First-principles data

Within Slack's formula on r2SCAN+rVV10's elastic constants, KInTe2 [I4/mcm] is found to have a lattice thermal conductivity at 300 K from the Slack model of 2.1 W/(m·K).

FeCr(BO3)2 [R-3] was studied in Slack's formula on r2SCAN's elastic constants, where its lattice thermal conductivity at 300 K from the Slack model equals 23.0 W/(m·K).

TlSnSbSe$_3$ [P6$_3$] was studied in Slack's formula on r2SCAN+rVV10's elastic constants, where its lattice thermal conductivity at 300 K from the Slack model equals 0.4 W/(m·K).

Within Slack's formula on r2SCAN's elastic constants, GaAl3N4 [Pmn21] is found to have a lattice thermal conductivity at 300 K from the Slack model of 26.5 W/(m·K).